Computed values

transition-state theory on PBEsol with r2SCAN+rVV10's prefactor run on lone copper adatom at an A step on Cu(111) whose edge has silver in every second site (remark: the same calculation in r2SCAN+rVV10 missed its lab check on barriers; the added element's arrangement is assumed; only a scale, as the barrier is under 3 kT) finished: terrace hopping rate per path at 25 °C = 1.6e+11 s⁻¹, terrace hopping rate per path at 100 °C = 2.6e+11 s⁻¹, terrace hopping rate per path at 250 °C = 4.6e+11 s⁻¹, terrace hopping rate per path at 400 °C = 6.4e+11 s⁻¹